Calculated properties

Q: What does r2SCAN give for CaCu3Al2 (space group Cmmm)?
A: The unscreened plasma energy of free electrons is 5.85 eV, the least unscreened plasma energy over polarisations is 5.42 eV, the lowest plasmon is 13.90 eV, the plasmonic quality −ε1/ε2 at 633 nm is 0.69, the sunlight absorbed by an opaque piece is 30 % and the daylight through a 10 nm film is 37 %.

Task: estimate the r2SCAN result for Li4ZnAl3 (space group P-4m2).
Answer: resistivity times mean free path along worst axis 19.3 ×10⁻¹⁶ Ω m²

Task: estimate the HSE06 result for Hf2ON2 (space group P1).
Answer: computed least direct gap 3.28 eV, computed band gap with spin-orbit coupling 3.16 eV and computed least direct gap with spin-orbit coupling 3.27 eV

Task: estimate the r2SCAN result for BaSrCu2As4 (space group Amm2).
Answer: reflectance (450 nm) 34 %, reflectance (550 nm) 39 %, reflectance (633 nm) 45 % and reflectance (650 nm) 47 %

Task: estimate the r²SCAN+rVV10 result for HgGa2Br8 (space group C2/m).
Answer: electron mass (at 9° from a) 0.59 m_e, electron mass (along b) 0.93 m_e and electron mass (at 9° from the normal to the ab plane) 1.3 m_e

Q: What does r2SCAN give for CsPuF5 (space group C2/c)?
A: The effective density of valence states at 300 K is 1.4e+21 per cm³, the distance to the next valence band of its spin is 0.00 eV and the distance to the valence top of the other spin is 2.55 eV.

Q: What does r²SCAN+rVV10 shifted to the HSE06 gap give for C17H15N3OS (space group P-1)?
A: The computed onset above band gap is 0.06 eV, the onset of direct absorption at 10 per μm is 2.86 eV, the direct absorption at 589 nm is 0.00 per μm and the efficiency of an ideal solar cell 0.5 μm thick by direct absorption is 6.1 %.

Task: estimate the r2SCAN result for Sc3MgAg2 (space group P4/mmm).
Answer: unscreened plasma energy of free electrons 4.22 eV, least unscreened plasma energy over polarisations 3.80 eV, lowest plasmon 11.53 eV, plasmonic quality −ε1/ε2 at 633 nm 0.33, sunlight absorbed by an opaque piece 43 % and daylight through a 10 nm film 40 %